formula, space group, system, functional, calculated smallest direct gap [eV]
CsF6RbTe, "P3, trigonal", -1% biaxial strain in the (0001) plane, DD-RSH-CAM, 8.981